compound  space group  system  theory  remark  change in defect formation energy at -1.5% volumetric strain under hydrostatic deformation, charge state +3, Fermi level at the VBM [meV]  change in defect formation energy at +1.5% volumetric strain under hydrostatic deformation, charge state +3, Fermi level at the VBM [meV]  formation energy at +2% (001) biaxial strain relative to the unstrained crystal, charge state +3, Fermi level at the valence band maximum [meV]  change in defect formation energy at -1% strain under uniaxial stress along [100], charge state +3, Fermi level at the VBM [meV]  change in defect formation energy at +1% strain under uniaxial stress along [100], charge state +3, Fermi level at the VBM [meV]
monoclinic HfO₂  P2₁/c  nearest-neighbor Y_Hf–C_O pair, most favourable atomic arrangement for each defect charge  HSE06  not checked against measurements  129  -193  -543  -4  -19